First-principles data

4H-zinc sulphide (+0.8% biaxial strain in the (0001) plane) was studied in PBE, where its static permittivity equals 9.5. Measurements on unstrained ZnS (sphalerite, F-43m) find a static permittivity of 8.3 (mineral).